Calculated properties

Si(001)-(2×1) surface terminated with hydrogen except at the reaction site, band of the antisymmetric C-H stretch of CH3 bonded to Si (2 modes per cell) at the reacting site after the step SiH3CH3(g) → SiH3* + CH3* (at the two atoms of one dimer (bare Si and bare Si)), computational cell 2.4 nm² in area by r²SCAN+rVV10 (remark: the product may have lower forms) → d$_{avg}$ of the bonds involved in the stretching mode 1.092 Å, Cartesian harmonic force constant k coupling the two atoms along their bond 30.5 eV/Å²
a-SiO$_{2}$ surface at a coverage of 4.1 OH/nm², band of the Si-O stretch of OH bonded to Hf and Si (one mode per cell) at the reacting site after the step O-H* + (O)2Hf(NEtMe)2* → (O)3Hf(NEtMe)* + HNEtMe (earlier: Hf(NEtMe)4 binds at O-H and loses NEtMe as HNEtMe, then the grafted group loses NEtMe as HNEtMe to another O-H), computational cell 1.5 nm² in area by rev-vdW-DF2 (remark: one small patch, and a learned potential made the glass; the product may have lower forms) → d$_{avg}$ of the bonds involved in the stretching mode 1.670 Å
fluorinated α-Al2O3(0001), with 15.3 bridging F per nm², band of the antisymmetric Al-F stretch of F bonded to two Al (mixed with the Al-F stretch of F bonded to two Al; the higher in wavenumber of 2 such; 2 modes per cell), computational cell 1.4 nm² in area by rev-vdW-DF2 → d$_{avg}$ of the bonds involved in the stretching mode 1.830 Å
bare Ir(111), band of the antisymmetric C-H stretch of CH3 bonded to N (mixed with the C-H stretch of CH3 bonded to N; the 2nd highest in wavenumber of 3 such; 9 modes per cell) at the reacting site after the step Ti(NMe2)4 → Ti(NMe2)3* + NMe2*, 1.0 nm² cell by GGA-PBEsol (remark: the product may have lower forms) → d$_{avg}$ of the bonds involved in the stretching mode 1.109 Å
OH-terminated monoclinic HfO$_{2}$(001) (7.6 bridging OH nm⁻²), band of the antisymmetric Hf-O stretch of O bonded to two Hf and Mo (mixed with the skeletal bend at Mo bonded to Cl and five O; skeletal bend at Hf bonded to seven O; one mode per cell) at the reacting site before the step O-H* + O-MoO2Cl* → (O)2MoO2* + HCl (earlier: MoO2Cl2 binds at O-H and loses Cl as HCl), computational cell 1.1 nm² in area by r²SCAN+rVV10 → d$_{avg}$ of the bonds involved in the stretching mode 2.047 Å, Cartesian harmonic force constant k coupling the two atoms along their bond 7.8 eV/Å²
clean Ru(0001), band of the symmetric Ru-Mo stretch of Mo bonded to two Cl and four Ru (mixed with the symmetric Mo-Cl stretch of Cl bonded to Mo and Ru; one mode per cell) at the reacting site after the step MoCl3* → MoCl2* + Cl* (earlier: MoCl5 dissociates at its bond to Cl, then the fragment gives Cl to the face), computational cell 1.0 nm² in area by GGA-PBEsol (remark: other bonds also changed, which the equation doesn't show; the product may have lower forms) → d$_{avg}$ of the bonds involved in the stretching mode 2.321 Å
(0001)-oriented β-Si$_{3}$N$_{4}$ with 6.0 NH$_{2}$ and 6.0 NH surface species per nm², band of the Si-N stretch of NH2 bonded to Si (one mode per cell) at the reacting site before the step N-Hf(NH2)(NMe2)2* + NH3 → N-Hf(NH2)2(NMe2)* + HNMe2 (earlier: Hf(NMe2)4 binds at N-H and loses NMe2 as HNMe2, then NH3 replaces the grafted group's NMe2 with NH2, releasing HNMe2), computational cell 1.5 nm² in area by r²SCAN+rVV10 → d$_{avg}$ of the bonds involved in the stretching mode 1.711 Å, Cartesian harmonic force constant k coupling the two atoms along their bond 21.5 eV/Å², assigned motion's contribution to the vibrational band 79 %